Calculated properties

DFT (PBEsol) gives Pb3SnZn2Te6 (P3m1, no. 156) a formation energy of -0.26 eV/atom.

DFT (r2SCAN) gives Ba3SrNi2As2O12 (P-4m2) (remark: doubtful: a missing or small moment may come from starting with too little spin, or none) a formation energy of -1.99 eV/atom.

DFT (PBEsol) predicts that HfTiZr2Ni2Si6 (Cm, no. 8) has a formation energy of -0.53 eV/atom.

TM predicts that Ag12In3Au (Im-3m) (remark: doubtful: it includes the strain energy of another functional's geometry) has a formation energy of -0.06 eV/atom.